Simulation summary

| crystal | symmetry | theory | result |
|---|---|---|---|
| Ta2V3CN4 | P3m1, trigonal | MACE-MPA-0 (machine-learned potential) | enthalpy of formation -0.81 eV atom⁻¹ |
| MgYPt2Si2 | P-3m1, trigonal | HSE06 | calculated band gap 0.00 eV |